First-principles data

At the r²SCAN+D4, from the optical spectrum level, TaSe5 [Cmcm, orthorhombic] shows a Drude plasma frequency of 3.51 eV.
At the r²SCAN, from the optical spectrum level, BiRe2O6 [C2/c] shows a Drude plasma frequency of 2.42 eV.
According to r²SCAN, from the optical spectrum, In3S4 [R-3m, rhombohedral] has a Drude plasma frequency of 3.40 eV.
According to r²SCAN+rVV10, from the optical spectrum, ErUPt6 [P4/mmm, tetragonal] has a Drude plasma frequency of 1.87 eV.